hexagonal Na₃Tl₃Ga₂N₆ (space group P6̄, no. 174) was studied in HSE06, where its calculated band gap equals 0.00 eV.
rhombohedral Co₅In₂Ni (space group R3m, no. 160) was studied in HSE06, where its calculated band gap equals 0.00 eV.